With DFT (r2SCAN), we obtain for Bi_Zr in rhombohedral Zr3O (space group No. 167) (1 in every 24 substituted) a lattice parameter a of 5.660 angstrom, a lattice constant c of 15.59 angstrom, an average distance from the dopant site to its 2 nearest neighbors of 2.749 angstrom and a change in cell volume per atom of 0.769 %.

Calculations on Zn substituting for Si in Ca4Al3Si (space group Pmm2) (1 in 4) with DFT (r2SCAN) yield a lattice parameter a of 4.339 angstrom, a lattice parameter b of 4.397 angstrom, a lattice constant c of 11.45 angstrom, an average distance from the dopant site to its 2 nearest neighbors of 2.595 angstrom and a change in cell volume per atom of 0.627 %.

Calculations on cubic Co3CuO (space group No. 221) with DFT (PBEsol) yield a lattice parameter a of 3.706 angstrom, a density of 8.361 g/cm³, a ⟨dNN⟩ of 2.007 angstrom and a mean interatomic distance between cobalt and its 2 nearest neighbouring atoms of 1.853 angstrom.

With DFT (r2SCAN), we obtain for Zn_Cu in orthorhombic Cu2GeS2Se (space group No. 44) (1 in every 10 substituted) a lattice parameter a of 3.929 angstrom, a lattice parameter b of 11.25 angstrom, a lattice constant c of 5.322 angstrom, an average distance from the dopant site to its 4 nearest neighbors of 2.381 angstrom and a change in cell volume per atom of 1.391 %.

With DFT (r2SCAN), we obtain for monoclinic ZnGa4GeN6 (space group No. 8) a lattice parameter a of 5.513 angstrom, a lattice parameter b of 9.554 angstrom and a lattice constant c of 5.192 angstrom.

Calculations on monoclinic Pb4SnSe3Te2 (space group No. 8) with DFT (PBEsol) yield a lattice parameter a of 7.594 angstrom, a lattice parameter b of 4.396 angstrom, a lattice constant c of 18.10 angstrom, a density of 7.990 g/cm³, a ⟨dNN⟩ of 3.080 angstrom and a mean interatomic distance between tellurium and its 6 nearest neighbouring atoms of 3.198 angstrom.

Calculations on orthorhombic In3Al4N7 (space group No. 44) with DFT (r2SCAN) yield a lattice parameter a of 3.257 angstrom, a lattice parameter b of 23.46 angstrom and a lattice constant c of 4.546 angstrom.

With DFT (r2SCAN), we obtain for Li_Mg in hexagonal MgAg6Bi (space group No. 187) (1 in every 6 substituted) a lattice parameter a of 6.067 angstrom, a lattice constant c of 4.800 angstrom, an average distance from the dopant site to its 12 nearest neighbors of 2.993 angstrom and a change in cell volume per atom of -0.233 %.